Simulation summary

At the r2SCAN level, Ag at the Σ5 symmetric tilt grain boundary with [001] tilt axis and (310) GB plane in bcc Mo (lowest-energy site, one solute atom per 0.78 nm²) shows a d_min(Ag-Mo) at the Ag solute of 2.66 angstrom, a q_Bader of the Ag solute of -0.56 e and a V_Voronoi of the Ag solute of 18.1 Å3.